Within DFT (r2SCAN), tetragonal Sm-Ga compound Sm5Ga3 (P4/ncc) is found to have a Sm 5d PDOS at EF (states/eV/Sm atom) of 0.83, a Ga 4s PDOS at EF (states/eV/Ga atom) of 0.020 and a Ga 4p PDOS at EF (states/eV/Ga atom) of 0.34.